Computed values

| compound | space group | system | theory | remark | result |
|---|---|---|---|---|---|
| ThOsSi | P4/nmm | - | DFT-r2SCAN | - | formation energy per atom -0.74 eV/atom |
| Cs₂LiSbCl₆ | Fm3̄m | - | r²SCAN+rVV10 | - | cell volume per atom 28.2 Å^3/atom |
| Cd MOF-74 with Mg on 2 of six sites and H on its rings | - | - | Our DFT code (PBE-D3) | - | PH₃ binding strength 77.2 kJ/mol; mass density 1.24 g cm⁻³; maximum free sphere diameter Df 11 Å |
| BaV₂As₂ | I4/mmm | - | DFT-PBEsol | - | cell volume per atom 20.4 Å^3/atom |
| Sm₂Al₆H | Amm2 | - | DFT-r2SCAN | 4f moments left out | total magnetic moment per atom 0.00 μ_B/atom |
| TiTa2O7 | I-4m2 | - | r²SCAN+rVV10 | - | mass density 6.65 g cm⁻³; formation energy with respect to competing phases 34 meV per atom; cohesive energy 7.33 eV/atom |
| NaTbCl4 | P-1 | - | r²SCAN+rVV10 | - | mass density 3.66 g cm⁻³; formation energy with respect to competing phases 3 meV per atom |
| ThPd₂GeSi | I4mm | - | r²SCAN+rVV10 | - | mass density 9.96 g cm⁻³; cohesive energy 5.76 eV/atom; D(EF) 0.426 per eV per atom |
| PdTlPb | Fmmm | (113) face | DFT-r2SCAN | - | work function φ 4.02 eV |
| BaMg2Si2 | I4/mmm | (112) surface | DFT-PBE | - | surface energy 0.73 J/m² |
| OsAl12 | Im-3 | - | DFT-r2SCAN | - | mass density 4.10 g cm⁻³; formation energy with respect to competing phases 8 meV per atom; cohesive energy 4.10 eV/atom; D(EF) 0.25 per eV per atom |
| AgPb₄O₄Cl | P4/n | - | r²SCAN+rVV10 | - | hole polaron level above the VBM 1.54 eV; hole self-trapping energy 0.68 eV |
| LiTl₂InCl₆ | I4/m | (112) face, against: GaAs | r²SCAN+rVV10 | - | ionization energy calculated with the slab's functional 7.66 eV; E_vac − E_CBM with the slab's XC functional 4.08 eV |
| ordered Rb₀.₅Li₀.₅F | C2/c | - | DFT-r2SCAN | - | formation energy per atom -3.02 eV/atom |
| Ba₃PtO | Pnma | - | r²SCAN+rVV10 | - | cell volume per atom 28.7 Å^3/atom |
| SrInGeH | P3m1 | - | r²SCAN+rVV10 | - | mass density 5.32 g cm⁻³; cohesive energy 3.26 eV/atom |
| Li₂BaTh₃Ge₄ | R3̄m | - | DFT-r2SCAN | - | theoretical band gap Eg 0.00 eV |
| Ca₂H₂S₃ | R3̄m | - | DFT-PBEsol | - | formation energy per atom -1.28 eV/atom |
| Na₂S | P6₃/mmc | - | DFT-HSE06 | - | theoretical band gap Eg 2.75 eV |
| CdTaAsO6 | P312 | - | r²SCAN+rVV10 | - | formation energy per atom -2.05 eV/atom |
| PbCd₂TiO₆ | R3 | - | DFT-HSE06 | - | theoretical band gap Eg 2.45 eV |
| Pa2NiIn4Sb2 | I4/mmm | - | DFT-r2SCAN | - | mass density 9.22 g cm⁻³; cohesive energy 3.92 eV/atom; D(EF) 0.721 per eV per atom |
| BaAuAl | P63/mmc | - | r²SCAN+rVV10 | - | cell volume per atom 28.9 Å^3/atom |
| KCl₃ | Pbca | - | r²SCAN+rVV10 | - | mass density 2.18 g cm⁻³; formation energy with respect to competing phases 14 meV per atom; cohesive energy 2.48 eV/atom |
| CsNi₅SnSe₂ | P4/mmm | - | DFT-PBE | - | cell volume per atom 18.2 Å^3/atom |
| B2 PdBe | - | (211) face | DFT-r2SCAN | - | surface energy 1.92 J/m² |
| Cs₂HfO₃ | Cmcm | ion: Bi3+ | r²SCAN with spin-orbit coupling, ΔSCF scaled to measurement | - | Bi³⁺ ¹S_0 → ³P_1 absorption energy 3.08 eV; Eem(Bi³⁺) 1.89 eV |
| Tm₃Cu₄Ga₄ | Immm | - | DFT-r2SCAN | 4f moments left out | total magnetic moment per atom 0.00 μ_B/atom |
| Li2MgSi | F-43m | no spin | DFT-r2SCAN | - | cell volume per atom 16.0 Å^3/atom |
| Ag(100)\|NiO\|MnO at −1% strain | - | - | VASP (PBE+U) | - | work function (WF) 2.89 eV; ordering energy 36.4 meV; interfacial separation energy 0.466 J/m² |
| Na-doped (10^19.6 cm⁻³) SnS alloyed with 50% SnSe and grown at 650 °C with an anion share of 1 | - | - | HSE (33% exact exchange) defect energies in mass action | - | decimal logarithm of the hole number density per cubic centimetre 19.76; log₁₀ solid solubility (cm⁻³) 20.07; supersaturation in energy terms -0.159 eV |
| AgRhF4 | P21/c | - | DFT-r2SCAN | - | formation energy per atom -1.61 eV/atom |